Simulation summary

## WMo (space group Cmme), -1.6% biaxial strain in the (001) plane
GGA-PBEsol results
remark: doubtful
elastic strain energy: 13.04 meV per atom

## MgZnO2 (space group P3m1), -2.25% biaxial strain in the (0001) plane, other dimensions held
PET-OMAD-S (machine-learned potential) results
elastic strain energy: 11.89 meV per atom
direction-averaged in-plane stress σip (positive for tension): -7.522 GPa

## copper tungsten sulfide (Cu2WS4), two-dimensional structure, both in-plane lattice constants changed by +4%
r²SCAN results
remark: doubtful
elastic strain energy: 23.20 meV per atom

## tetragonal Ti2CuZnSi4 (space group P-4m2), under biaxial strain of +3.6% in the (110) plane
PET-OMAD-S (machine-learned potential) results
elastic strain energy: 26.80 meV per atom
direction-averaged in-plane stress σip (positive for tension): 8.195 GPa